* Si supercell with 1 Ga inserted and 3 Si deleted (structure no. 998627): PBEsol energy from the start -0.52 eV